Within r²SCAN, O diffusion along the coincidence interface of Cu(111) with Ta-terminated WC-type TaN(0001) (matched at 4:3 surface cells, rotated by 30°, TaN strained by -0.6% and -0.6%) (remark: this method missed its lab check; an idealized interface) is found to have a substitutional oxygen energy relative to the most stable oxygen state there of 0.00 eV and a relative energy of interstitial O, referenced to the most stable O state there of 0.11 eV.